We ran rev-vdW-DF2 on CF₃C(O)CC(CF₃)O(a) → CF₂C(O)CC(CF₃)O(a) + F(a) on the Al-terminated (001) face of θ-CuAl₂ (remark: not checked against measurements) and found that its ΔE of reaction with adsorbates at infinite separation is -1.61 eV.